Task: estimate the DFT (PBEsol) result for PdTeSe in Pmn2<sub>1</sub>, no. 31.
Answer: intrinsic resistivity at 300 K 58.1 μΩ-cm

Q: What does r2SCAN meta-GGA give for Sc3C in R-3c (remark: doubtful)?
A: The intrinsic resistivity at 300 K is 317.1 μΩ-cm.

Q: What does DFT (PBEsol) give for TiGaSi in Cmcm?
A: The intrinsic resistivity at 300 K is 19.3 μΩ-cm.

Q: What does DFT (PBEsol) give for YNiAl<sub>5</sub> in P4/mmm, no. 123?
A: The intrinsic resistivity at 300 K is 10.8 μΩ-cm.

Task: estimate the r2SCAN meta-GGA result for ZrCuAl<sub>2</sub> in Cmcm, no. 63.
Answer: intrinsic resistivity at 300 K 72.1 μΩ-cm

Q: What does DFT (PBEsol) give for BaMgAl<sub>2</sub>Si in Imm2, no. 44?
A: The intrinsic resistivity at 300 K is 40.9 μΩ-cm.

Q: What does r2SCAN meta-GGA give for Ta<sub>3</sub>In in P4/mmm, no. 123 (+0.8% uniaxial strain along [001])?
A: The intrinsic resistivity at 300 K is 28.1 μΩ-cm.

Q: What does r2SCAN meta-GGA give for L12 Au<sub>3</sub>Ni?
A: The intrinsic resistivity at 300 K is 5.8 μΩ-cm.